compound	symmetry	functional	result
HoSbBr6	C2	r²SCAN+rVV10	effective mass of electrons 1.60 m_e
Hf2CN	No. 123	DFT (r2SCAN)	total DOS at the Fermi energy calculated with SOC 0.21 per eV per atom; cohesive energy per atom with spin-orbit coupling (SOC) 7.66 eV atom⁻¹
chi-phase Sc5Re24	-	DFT (r2SCAN)	real part of the dielectric function at 633 nm 12; imaginary part of the dielectric constant at a wavelength of 633 nm 35
HoBiBr6	No. 5	r²SCAN+rVV10	density of states effective mass of holes 4.7 m_e; effective valence band density of states (300 K) 2.6e+20 per cm³; VB1–VB2 splitting 0.19 eV
RbHg(OCN)3	No. 62	DFT (r2SCAN)	O 2p PDOS per atom integrated over occupied states 4.6; normalized first moment of the occupied O 2p projected density of states about the VBM -4.35 eV; N 2p PDOS per atom integrated over occupied states 4.0; normalized first moment of the occupied N 2p projected density of states about the VBM -2.78 eV
ScAu3Al	No. 12	DFT (r2SCAN)	distance between the nearest gold and aluminum atoms 2.69 Å; distance between the nearest scandium and gold atoms 2.82 Å
Cu2Te2Se	No. 2	DFT (r2SCAN)	plasma energy 2.01 eV; root-mean-square Fermi velocity 4.10 ×10⁵ m/s; figure of merit ρ0λ 56.2 ×10⁻¹⁶ Ω m²; smallest principal plasma frequency 0.97 eV; largest intraband plasma frequency 3.00 eV; best-axis ρλ 29.4 ×10⁻¹⁶ Ω m²
C3H9Cl2CuNO2	No. 14	hybrid DFT (HSE06)	calculated smallest direct band-gap energy Eg,dir 3.45 eV